Simulation summary

Q: What does HISS+SOC give for the trigonal HgZn$_{2}$S$_{2}$Se(11$\bar{2}$0) surface [P3m1, trigonal] (7.9-Å-thick slab)?
A: The CBM depth below vacuum is 3.90 eV.

Q: What does r2SCAN give for a neutral Zn interstitial in trigonal Cd$_{5}$ZnS$_{5}$Te [P3m1, trigonal] (36 atoms/cell)?
A: The maximum atomic displacement in the host lattice is 0.238 Å.

Task: estimate the r2SCAN result for rhombohedral SrPtAuIn [R3m, rhombohedral].
Answer: density of states within about 0.4 eV of the Fermi energy 0.384 states/eV per atom

Task: estimate the r2SCAN result for the (110) surface of ZrAu [P4/nmm] (12.4 Å film).
Answer: mean nearest-neighbour (NN) spacing 2.811 Å, slab thickness d between the centres of the outermost atoms 10.14 Å and smallest interatomic separation 2.750 Å